transition-state theory on ωB97M(2)//PBE0-D3(BJ) run on gas-phase reaction Sb(OiPr)3 → SbH(OiPr)2 + Me2CO (remark: not checked against measurements) finished: log10 k∞ (s⁻¹) at 200 °C = -6.4, log10 k∞ (s⁻¹) at 300 °C = -3.0, log10 k∞ (s⁻¹) at 400 °C = -0.5
a collision-limit estimate on r2SCAN-D4//PBE0-D3(BJ) run on the gas-phase reaction SiCl2(PMe3) → SiCl2 + PMe3 (remark: not checked against measurements) finished: upper bound on log10(k∞/s⁻¹) at 200 °C = 4.9, upper bound on log10(k∞/s⁻¹) at 300 °C = 7.2, upper bound on log10(k∞/s⁻¹) at 400 °C = 8.8
ωB97X-D3(BJ) run on gas-phase ligand-exchange reaction MoF6 + TiCl4 → MoClF5 + TiCl3F finished: Δ_rS(298 K, 1 bar) = 26.3 J/(mol K), ΔZPE_rxn = -0.5 kJ/mol
DFT-PBEsol run on hydroxylated monoclinic HfO2(-111) with terminal and bridging OH densities of 2.3 and 2.3 nm⁻² respectively, band of the O-H stretch of hydrogen-bonded OH bonded to two Hf (the higher in wavenumber of 2 such; one mode per cell) at the reacting site after the step O-H* + HfI4 → O-HfI3* + HI, cell area 1.3 nm² (remark: such values missed their lab check in r2SCAN+rVV10; the product may have lower forms) finished: band position (harmonic approximation) = 3074 cm⁻¹
optB88-vdW//rev-vdW-DF2 run on elementary step Ir(CH2CHCH2)(CO)* + * → Ir(CO)* + CH2CHCH2* on Ir(111) (remark: the same calculation in rev-vdW-DF2 missed its lab check) finished: barrier height from the adsorbed reactant to the transition state = 0.63 eV
ωB97M-V without VV10//ωB97X-D3(BJ) run on gaseous LaMeCl2, name: dichloro(methyl)lanthanum (remark: not checked against measurements) finished: mean static electronic polarisability = 13.2 Å³
rev-vdW-DF2 run on PO adsorbate on the Al/Rh-terminated RhAl(110) facet (remark: this method missed its lab check) finished: E_form (ref. H2O(g), PH3(g), H2(g)) = -1.46 eV
r2SCAN-D4//ωB97X-D3(BJ) run on gas-phase electron-impact dissociative ionization e + MoSF → MoS⁺ + F + 2e (remark: not checked against measurements) finished: thermochemical threshold at 0 K = 13.13 eV
PBEsol + non-self-consistent spin-orbit coupling on rescaled r2SCAN geometries run on molybdenum in Im-3m, freestanding [111]-oriented nanowire, 0.94 nm in diameter,, 12 atoms per unit cell, T = 300 K, transport along the wire axis (remark: not checked against measurements; functionals differ widely on its moments; the k-mesh may miscount a channel) finished: ballistic conductance = 10.7 G₀, area-specific ballistic conductance G_bal/A = 1.22 ×10¹⁵ S/m², ballistic conductance per unit area normalised by its bulk value = 0.951, σ/σ_bulk (same constant τ) = 0.541
DFT-HSE06 run on diamond-cubic germanium, O–vacancy defect pair (O_i–Vac_Ge), global-minimum configuration found for each charge state finished: P_min (q = 0), lowest principal value of the elastic dipole tensor P_ij (P > 0 for expansion) = -12.2 eV, P_2 (q = 0), elastic dipole tensor eigenvalue with P_1 ≤ P_2 ≤ P_3 (positive for expansion) = -11.2 eV, largest eigenvalue of the defect force-dipole tensor at charge 0 (positive when the defect expands the lattice) = 3.8 eV
DFT-HSE06 run on tetragonal Mo5Si3 in I4/mcm, r2SCAN structure finished: G/A (ballistic) across (001) = 0.390 ×10¹⁵ S/m², G/A (ballistic) across (100) = 0.461 ×10¹⁵ S/m², G/A (ballistic) across (110) = 0.429 ×10¹⁵ S/m², G/A (ballistic) across (101) = 0.412 ×10¹⁵ S/m², G/A (ballistic) across (111) = 0.419 ×10¹⁵ S/m²
r2SCAN ΔSCF on r2SCAN+rVV10 geometries run on bare (0001)-oriented cobalt surface, C atom (in CH3Al; bonded to 3 H and Al) of reacted AlMe3 (split into CH3Al (on Co) and 2 × CH3 (on Co)), coverage = 1.19/nm2 (remark: not checked against measurements; other products may be lower; the hole is probably overscreened in this small cell) finished: C 1s XPS chemical shift vs. gas-phase Al(CH3)3 (its C bonded to 3 H and Al), corrected by adding the work function of the surface without the adsorbate = -0.63 eV, final-state (screening) part of the C 1s shift (relative to C bonded to 3 H and Al in gaseous AlMe3, after adding the adsorbate-free surface's work function) = -2.03 eV
DFT-r2SCAN run on vacant O site in amorphous In–Ga–Zn oxide (In:Ga:Zn = 2:1:1), realization no. 5 of the 171-atom cell, electron chemical potential at the CBM, atomic reference ½O2 (remark: a learned potential made the glass; not checked against measurements; corrected for the glass's own relaxation) finished: formation energy at the most stable site in charge state +2 = 1.74 eV
ωB97M-V/SMD//B3LYP-D4 run on second transition state in the aqueous cleavage of the Si-O bond of Si(OSiH3)2(CH3)-OSiH3 (a cluster model of a low-k organosilicate) by NH3, 3 further explicit waters, etchant at 1 mol/L, associative path; at this point: Si-O breaks finished: Wiberg bond order between the central Si and the leaving O = 0.17, net atomic charge of the silicon centre from intrinsic atomic orbitals = 1.78 e, IAO-derived partial atomic charge on the O being displaced = -1.03 e
DFT-PBEsol run on wurtzite AlN with Lu on 8.33% of the cation sites, (0001) film at -3% biaxial strain, one quasi-random Al44Lu4N48 cell, uniform polarization reversal through the layered hexagonal structure (remark: the same calculation in r2SCAN+rVV10 missed its lab check; real films switch at far lower fields) finished: intrinsic switching field from the maximum slope of the energy path, forward = 47.5 MV/cm, intrinsic coercive field for backward switching, from the steepest slope of the energy path = 47.4 MV/cm
DD-PBE0 run on O-site N dopant in amorphous InGaZnO (In/Ga/Zn = 4/2/3), at an O site with original In–O bond lengths of 2.07, 2.10 and 2.17 Å (remark: a learned potential made the glass; not checked against measurements, and a related check on crystals missed; a single hole may be bound too weakly; one site in one model) finished: donor level (+/0) below E_c = 0.99 eV, acceptor level (0/-) below E_c = 0.66 eV, donor level (+/0) above E_v = 2.07 eV, acceptor level (0/-) above E_v = 2.41 eV
LAK on r2SCAN geometries run on amorphous In-Ga mixed oxide with a molar In-to-Ga ratio of 1:2, O atom (neighbours Ga at 1.94 Å (which has 5 O), In at 2.20 Å (5 O), In at 2.23 Å (6 O); H at 1.81 Å; 1.81 Å from the defect) with the most spin in its sphere at an O vacancy holding two H (charge +1; as two H on metals; the missing O was bonded to 1 In and 2 Ga; nearest metals Ga at 1.8 Å, In at 2.4 Å, In at 3.1 Å, Ga at 3.3 Å and Ga at 3.4 Å) (remark: a learned potential made the glass; this form is never the stable one in HSE06) finished: s-projected atomic spin population (PAW sphere) = 0.015 electrons, l = 1 projected spin population in the atom's PAW augmentation sphere = 0.362 electrons
PBEsol ΔSCF on r2SCAN+rVV10 geometries run on clean RuAl(110) slab, N atom (bonded to O, and to Ru of the surface) of intact adsorbed NO, coverage = 1.00/nm2 (remark: its lab check passed, but had no case like this; at best metastable, as a reacted form is lower) finished: N 1s binding energy (referenced to the Fermi level, calibrated to one measured line) = 400.44 eV
DFT-PBEsol run on B2 NiAl in Pm-3m, Mg on Al's site (remark: not checked against measurements) finished: principal value of the isotropic elastic dipole tensor, P (positive = expansive) = 3.4 eV
DFT-r2SCAN run on amorphous Ga2O3, Ga atom (neighbours O at 1.84, 1.92 and 1.97 Å; H at 1.52 Å; nearest metal Ga at 2.89 Å; 1.52 Å from the defect) at interstitial H (charge -1; as H on metal; nearest metals Ga at 1.5 Å, Ga at 2.3 Å, Ga at 3.0 Å, Ga at 3.4 Å and Ga at 3.5 Å) (remark: not checked against measurements; a learned potential made the glass; usually not the lowest form at this charge; includes a lasting rearrangement of the glass; without the cell's charged background, about 0.2 eV higher per unit of positive charge; with the core hole its sign may differ) finished: initial-state ΔBE(Ga 1s) vs. the Ga mean in the defect-free film = 0.01 eV, Ga 1s BE shift (initial state only, same atom, defective minus pristine) = -0.45 eV
ωB97X-D3(BJ) run on gaseous Ca(O2CH)2⁻, doublet, anion of: bis(formato)calcium finished: charge on the Ca atom from Hirshfeld population analysis (HPA) = 0.07 e, Hirshfeld charge on each formato ligand = -0.54 e, Hirshfeld atomic spin population of calcium = 0.93, Hirshfeld spin population on each formato ligand = 0.03
B2GP-PLYP-D3(BJ)//ωB97X-D3(BJ) run on gaseous WS3, name: tungsten trisulfide (remark: not checked against measurements; spin-contaminated) finished: vertical ionization potential = 9.05 eV, adiabatic ionization potential = 8.84 eV
r2SCAN-D4//ωB97X-D3(BJ) run on gas-phase dissociative ionization e⁻ + PH2Et → PH2 + C2H5⁺ + 2 e⁻ (remark: not checked against measurements) finished: thermochemical threshold at 0 K = 10.93 eV
ωB97M-V//ωB97X-D3(BJ) run on anion dissociation (SiCl3Br⁻ → SiCl3 + Br⁻, gas phase) (remark: not checked against measurements) finished: 0 K dissociation energy = 1.56 eV
ωB97M-V//ωB97X-D3(BJ) run on gaseous RhH2F, name: fluorodihydridorhodium (remark: a species has a lower, rearranged form) finished: multiplicity of the electronic ground state = 1
r2SCAN+rVV10 run on bare Rh(111), surface Rh atom (bonded to 9 Rh, and to Hf of the adsorbate; level with the adsorbate-free surface's top heavy atom) beside the adsorbed product of the step HfCl4 → HfCl3* + Cl*, coverage 1.01 per nm² (remark: the product may have lower forms) finished: lower end of the Rh–Rh bond-length range = 2.61 Å, max. Rh-Rh bond distance = 2.76 Å, rhodium–hafnium bond distance to the adsorbate = 2.46 Å
RPBE//rev-vdW-DF2 run on reaction Ti(CH3CH(CH3)O)4(NH3)* → Ti(CH3CH(CH3)OH)(CH3CH(CH3)O)3(NH2)* on N/Ti-terminated TiN(100) (remark: this method puts whole depositions too far uphill) finished: energy of reaction with all species adsorbed separately = 0.06 eV
HSE06 ΔSCF on r2SCAN+rVV10 geometries run on α-cristobalite SiO2 (101) with silanol number α_OH = 4.9 nm⁻² (single silanols), Ge atom (bonded to 2 H, and to O of the surface) of intact adsorbed GeH2, coverage = 0.61/nm2 (remark: its lab check passed, but had no case like this; a 3p hole stands in for the 3d one; at best metastable, as a reacted form is lower) finished: Ge 3d5/2 binding energy (referenced to the vacuum level of the adsorbate-free surface, calibrated to one measured line) = 35.83 eV
DFT-r2SCAN run on interstitial O2 in amorphous In-Zn-O (In:Zn = 1:2), mean over sites beside voids (remark: a learned potential made the glass; not checked against measurements, and a related check on crystals missed) finished: effective correlation energy U_eff = 0.33 eV
a collision-limit estimate on ωB97M-V//PBE0-D3(BJ) run on gas-phase reaction GaMe2(OCH2CF3) → GaMe2 + OCH2CF3 (remark: not checked against measurements) finished: upper bound on log10(k∞/s⁻¹) at 200 °C = -26.4, upper bound on log10(k∞/s⁻¹) at 300 °C = -18.3, upper bound on log10(k∞/s⁻¹) at 400 °C = -12.6
PBE0-D3(BJ)//ωB97X-D3(BJ) run on gas-phase protolysis Ni(CH2CHCH2)Cp + CH3OH → Ni(CH3O)Cp + CH3CHCH2 (remark: the same calculation in ωB97M-V missed its lab check on activation energies) finished: 298 K activation enthalpy for the triplet channel measured from the separated-reactant asymptote = 47.4 kJ/mol
transition-state theory on optB88-vdW//r2SCAN+rVV10 run on W (110), bare, reaction [C5H7O2]* + Ta(NMe2)5 → NMe2* + [C5H7O2]Ta(NMe2)4* (Ta(NMe2)5 = pentakis(dimethylamido)tantalum) at a full inhibitor layer of acetylacetone (enol) (bound by Hacac → C5H7O2* + ½ H2; 2.7 per nm²), in-plane cell area 1.48 nm², pressure of the gas 10 Pa (remark: not checked against measurements; from a constrained structure, not a true saddle; the final products' energy is unknown; with estimated vibrations) finished: log10(r_net / s⁻¹) per site at 150 °C, competing reactions neglected = -60.7, log10(r_net / s⁻¹) per site at 250 °C, competing reactions neglected = -50.3, log10(r_net / s⁻¹) per site at 350 °C, competing reactions neglected = -43.2